First-principles data

## monoclinic GeSi7 (Cm, No. 8), neutral silicon monovacancy (site 5 of 7), 32-atom cell, Ge-rich
PBEsol results
remark: doubtful: the cell, or its vacuum, may be too small for this result
E_form: 2.86 eV

## monoclinic BiCs (P2_1/c, No. 14), neutral bismuth monovacancy (site 3 of 4), 32-atom cell, Cs-rich
PW91 results
remark: doubtful: it includes the strain energy of another functional's geometry
E_form: -0.02 eV

## monoclinic CoNiPt2 (P2/m, No. 10), neutral platinum monovacancy (site 1 of 2), 32-atom cell, from the pure elements
MACE-MPA-0 (machine-learned potential) results
E_form: 1.82 eV

## rhombohedral P4Te3 (R-3m, No. 166), neutral phosphorus monovacancy (6-fold site), 28-atom cell, Te-rich
PET-OMat-S (machine-learned potential) results
remark: doubtful: it includes the strain energy of another functional's geometry
E_form: -0.47 eV

## 2H-tungsten(IV) sulfide (P6_3/mmc, No. 194), neutral interstitial hydrogen, 24-atom cell, W-rich
optB88-vdW results
remark: doubtful: it includes the strain energy of another functional's geometry
E_form: 1.79 eV

## HfTi2WSi8 (Pm), neutral Ti vacancy (site 1 of 2), 24-atom cell, from the pure elements
MACE-MPA-0 (machine-learned potential) results
E_form: 3.00 eV

## monoclinic S6Se4W5 (Cm, No. 8), neutral selenium interstitial, 30-atom cell, from the pure elements
PBE+D3(BJ) results
E_form: 3.89 eV

## rhombohedral GeMg2O6Ti (R3, No. 146), neutral germanium-on-magnesium antisite (site 1 of 2), 40-atom cell, from the pure elements
r2SCAN results
remark: doubtful: it includes the strain energy of another functional's geometry
E_form: 5.26 eV

## HfZr2TiO8 (I-4), neutral Hf interstitial, 24-atom cell, from the pure elements
MACE-MPA-0 (machine-learned potential) results
E_form: 1.73 eV

## rhombohedral As7In8P (R3, No. 146), neutral arsenic-on-indium antisite (site 1 of 4), 32-atom cell, from the pure elements
SevenNet-l3i5 (machine-learned potential) results
E_form: 0.61 eV

## monoclinic CdMgO3Zn (Cm, No. 8), neutral cadmium monovacancy (site 1 of 2), 36-atom cell, from the pure elements
MACE-MPA-0 (machine-learned potential) results
E_form: 3.42 eV

## α-tin(II) oxide, neutral tin monovacancy, under -0.75% of biaxial strain in the (001) plane, 32-atom cell, O-rich
SevenNet-l3i5 (machine-learned potential) results
remark: doubtful: it includes the strain energy of another functional's geometry
E_form: -1.12 eV

## Mg2Si (Fm-3m), neutral Li interstitial, 24-atom cell, Si-rich
PET-OMat-S (machine-learned potential) results
E_form: 0.13 eV

## Rh2O3(III)-type diindium trioxide, neutral indium monovacancy (site 1 of 2), 40-atom cell, O-rich
r2SCAN+rVV10 results
remark: doubtful: it includes the strain energy of another functional's geometry
E_form: 4.97 eV

## LiNbO3-type magnesium metasilicate, neutral magnesium monovacancy, 40-atom cell, from the pure elements
PET-OMat-S (machine-learned potential) results
E_form: 7.76 eV

## fluorite-type PtSn2, neutral platinum monovacancy, 24-atom cell, Sn-rich
r2SCAN results
remark: doubtful
E_form: 0.83 eV